Calculated properties

the gas-phase dissociative electron attachment e⁻ + AlMeI2 → AlMeI + I⁻ was studied in PBE0-D3(BJ)//ωB97X-D3(BJ) (remark: not checked against measurements), where its thermochemical threshold at 0 K equals 0.52 eV.

Within CCSD(T)//ωB97X-D3(BJ), the appearance of H⁺ from gaseous AlH(AsH3) under electron impact (co-products: Al(AsH3) + 2 e⁻) (remark: not checked against measurements; the neutral has a lower form) is found to have a thermochemical threshold at 0 K of 16.63 eV.

Within PBE0-D3(BJ)//ωB97X-D3(BJ), the gas-phase dissociative electron attachment e⁻ + Zr(SiMe3)Cl3 → ZrCl3 + SiMe3⁻ (remark: not checked against measurements) is found to have a thermochemical threshold at 0 K of 1.66 eV.

Within B2GP-PLYP-D3(BJ)//ωB97X-D3(BJ), the gas-phase dissociative electron attachment e⁻ + ZnMe(nPr) → Zn(nPr) + CH3⁻ (remark: not checked against measurements) is found to have a thermochemical threshold at 0 K of 3.04 eV.